Computed values

When MnCoRbSe$_3$ (P2$_1$/m) is calculated with r²SCAN, the Co 3d contribution to N(E$_F$) in states per eV per Co atom is 0.21, the Mn 3d contribution to N(E$_F$) in states per eV per Mn atom is 0.19 and the Se 4p contribution to N(E$_F$) in states per eV per Se atom is 0.20.